InGaZnO4 (amorphous, quench rate = 270 K/ps), In atom (bonded to 6 O; 3.98 Å from the defect) at an O vacancy (charge +2; the missing O was bonded to 2 In and 2 Zn; nearest metals In at 2.2 Å, In at 2.4 Å, Zn at 2.7 Å, Zn at 2.9 Å and Zn at 3.1 Å) by r²SCAN (remark: such values missed their lab check, which had only other elements; a learned potential made the glass; the sign means little, as η is near 1) => quadrupole coupling C_Q of ¹¹⁵In -262 MHz, field-gradient asymmetry η 1
amorphous In-Zn oxide (In:Zn = 5:1), In atom (bonded to 6 O at 2.08 to 2.31 Å), defect-free, quenched sample 1 by r²SCAN (remark: such values missed their lab check, which had only other elements; a learned potential made the glass) => quadrupole coupling C_Q of ¹¹⁵In 208 MHz, field-gradient asymmetry η 0.66